NbN on AlGaN2(000-1) by r2SCAN meta-GGA => interface energy 0.44 J/m²
HfGe on AlGaAs2(001) by r2SCAN meta-GGA => interface energy 0.81 J/m²